DFT results

Crystal	Symmetry	Functional	V/N [Å3/atom]
BaTiF6	R-3	DFT-r2SCAN	16.3
RhBa2H5	I4mm	DFT-r2SCAN	16.2